DFT results

We ran WC on a film, in (0001) orientation, of Sc₂O₃ (scandium oxide) (around 7 angstroms thick, outermost oxygen swapped out for selenium) and found that its density of states within about 0.2 eV of the Fermi level is 0.653 states/eV per atom.
When a hcp Re(112̄0) slab (space group #194) (9.7 Å thick layer) is calculated with WC, the density of states within about 0.2 eV of the Fermi level is 0.708 states/eV per atom.
When a monoclinic intermetallic NbW₂Mo₃(100) slab (space group #12) (14.2 Å thick layer) is calculated with GGA-PBEsol, the density of states within about 0.2 eV of the Fermi level is 0.695 states/eV per atom.
We ran r²SCAN on the (110) surface of rock-salt YSb (space group Fm-3m) (13.0 Å film) and found that its density of states within about 0.2 eV of the Fermi level is 0.212 states/eV per atom.
We ran MS2 on a (101̄0)-oriented surface of trigonal MnNiTe₂ (manganese nickel telluride) (space group #164) (10.4 Å thick layer) (remark: doubtful) and found that its density of states within about 0.2 eV of the Fermi level is 0.358 states/eV per atom, its spin polarisation near the Fermi level is 28.96 % and its largest spin moment on one atom is 3.811 μB.
When the (001) surface of Ag (space group Fm-3m) (12.4 Å film) is calculated with DFT-LDA, the density of states within about 0.2 eV of the Fermi level is 0.275 states/eV per atom.
We ran optB88-vdW on an orthorhombic AsNb₂P(010) slab (space group #44) (5.1 Å thick layer) and found that its density of states within about 0.2 eV of the Fermi level is 0.964 states/eV per atom.
When a film, in (001) orientation, of intermetallic AuCu₅ (slab thickness ca. 13 Å, Miller indices {111} referred to the underlying cubic lattice) is calculated with WC, the density of states within about 0.2 eV of the Fermi level is 0.308 states/eV per atom.
We ran WC on a hexagonal Ti(101̄0) slab (space group #191) (10.6 Å thick layer) and found that its density of states within about 0.2 eV of the Fermi level is 1.323 states/eV per atom.
When the (11-20) surface of TaMoN2 (space group P3m1) (7.7 Å film) is calculated with GGA-PBE, the density of states within about 0.2 eV of the Fermi level is 0.448 states/eV per atom.
When a film, in (001) orientation, of Pb (around 7 angstroms thick, outermost lead swapped out for germanium) is calculated with revPBE (remark: doubtful), the density of states within about 0.2 eV of the Fermi level is 0.439 states/eV per atom.
We ran r²SCAN on a (100)-oriented surface of tetragonal ThGaSi (thorium gallium silicide) (space group #119) (6.2 Å thick layer) and found that its density of states within about 0.2 eV of the Fermi level is 0.519 states/eV per atom.
When a trigonal CHf₃N₂(101̄0) slab (space group #164) (5.6 Å thick layer) is calculated with GGA-PBE, the density of states within about 0.2 eV of the Fermi level is 0.503 states/eV per atom.
We ran GGA-PBEsol on a L12 Ni₃Pt(111) slab (space group #221) (8.4 Å thick layer) and found that its density of states within about 0.2 eV of the Fermi level is 1.715 states/eV per atom, its spin polarisation near the Fermi level is -75.51 % and its largest spin moment on one atom is 0.808 μB.
When a (101̄0)-oriented surface of trigonal Zr₂NbN₃ (zirconium niobium nitride) (space group #164) (5.5 Å thick layer) is calculated with GGA-PBEsol, the density of states within about 0.2 eV of the Fermi level is 0.659 states/eV per atom.
We ran DFT-LDA on an orthorhombic Te(100) slab (space group #65) (6.8 Å thick layer) (remark: doubtful) and found that its density of states within about 0.2 eV of the Fermi level is 0.369 states/eV per atom.